| compound | case | functional | remark | log10(s<sub>r</sub>) at 300 °C, with s<sub>r</sub> the reactive sticking coefficient without blocking by the layer |
|---|---|---|---|---|
| the reaction Ru(CH2CHCHCH2)(PhEt)* → Ru(PhEt)* + CH2CHCHCH2* on Ru(0001) precovered with 5.0 O per nm² | 1.59 nm² cell, PhEt: ethylbenzene | harmonic transition-state theory on rev-vdW-DF2 | this method missed its lab check on clean surfaces' barriers; the barrier may be far too high, as the path may not begin at the reactant's lowest pose; DFT didn't follow the whole path; may be too fast, as any rise to the separated fragments isn't counted | 0.0 |
| surface reaction SiH<sub>4</sub>* → SiH<sub>3</sub>* + H* over Mo(110) in the presence of 1.7 adsorbed acac groups per nm² | 1.75 nm² cell, acac: acetylacetonate | harmonic transition-state theory on RPBE//rev-vdW-DF2 | the search may have missed a lower arrangement of the layer; no saddle, as the path falls straight to the products | 0.0 |